Simulation summary

revPBE gives Ti2AgIn [P4mm] (remark: doubtful: it includes the strain energy of another functional's geometry) a formation energy of 0.07 eV atom⁻¹. DFT-LDA predicts that ScTlS<sub>2</sub> [P6<sub>3</sub>/mmc, no. 194] (remark: doubtful: it includes the strain energy of another functional's geometry) has a formation energy of -1.53 eV atom⁻¹. PET-OMAD-S (machine-learned potential) predicts that SnSiGe2 [P3m1] has a formation energy of 0.09 eV atom⁻¹. DFT-LDA gives Zr<sub>6</sub>CN<sub>5</sub> [C2/m, no. 12] a formation energy of -2.00 eV atom⁻¹. DFT (PBEsol) gives Nb4C5 [I4/m] a formation energy of -0.07 eV atom⁻¹. PBE+D3(BJ) gives a 2D sheet of SbVSe<sub>4</sub> [P2/m, no. 10] (1-layer slab) a formation energy of -0.27 eV atom⁻¹. Experiment gives ZrSi2 (Cmcm) a formation enthalpy of -159 kJ/mol (C49, 298 K). DFT (PBE) predicts that ZrSi<sub>2</sub> [Cmcm, no. 63] has a formation energy of -0.67 eV atom⁻¹. DFT (PBEsol) gives HfTaNbC<sub>3</sub> [I4mm, no. 107] (remark: doubtful: it includes the strain energy of another functional's geometry) a formation energy of -0.78 eV atom⁻¹. PET-OMAD-S+D3(BJ) (machine-learned potential) predicts that a 2D sheet of 3R-MoS<sub>2</sub> (1-layer slab) has a formation energy of -0.94 eV atom⁻¹. PET-OMat-S (machine-learned potential) predicts that Nb4CN [P21/m] has a formation energy of -0.66 eV atom⁻¹. rev-vdW-DF2 gives a 2D sheet of GeBi<sub>2</sub>Te<sub>4</sub> [R-3m, no. 166] (1-layer slab) a formation energy of -0.14 eV atom⁻¹. DFT (PBE) gives In2Ga3AlSb4As2 [Cm] (remark: doubtful: it includes the strain energy of another functional's geometry) a formation energy of -0.14 eV atom⁻¹.